DFT results

formula, space group, system, functional, remark, formation energy per atom [eV atom⁻¹], observed
monoclinic AgBaN, "C2/c, No. 15", -, PBEsol, -, -0.3, -
monoclinic Ta3V2Si4, "P2_1/c, No. 14", -, HSE06, doubtful: it includes the strain energy of another functional's geometry, -0.6, -
AgHgInTe3, Cm, Cm order with 57% unlike pairs, PBEsol, -, -0.2, -
tetragonal Cd4SSe2Te, "P4/mmm, No. 123", -, PBEsol, -, -0.4, -
orthorhombic Zn3CdSe3Te, "Imm2, No. 44", -, r2SCAN, -, -0.7, -
orthorhombic Zr7Sc, "Immm, No. 71", -, OFR2, doubtful: it includes the strain energy of another functional's geometry, 0.0, -
Y5Ti3N8, R-3m, C2/m order with 50% unlike pairs, PBEsol, -, -1.8, -
tetragonal MgCN2, "I-42d, No. 122", -, LDA, -, -0.7, MgCN2 (R-3m): formation enthalpy -60.3 kcal/mol (298 K)
orthorhombic Hg2BeSSe2, "Cmc2_1, No. 36", -, PBEsol, -, -0.4, -
hexagonal Ga4MgLa, "P6/mmm, No. 191", -, SCAN+rVV10, -, -0.5, -
tetragonal Fe2CsP2, "I4/mmm, No. 139", -, PBEsol, -, -0.6, -
tetragonal CuRuCaSi2, "I-4m2, No. 119", -, HSE06, doubtful: it includes the strain energy of another functional's geometry, -0.5, -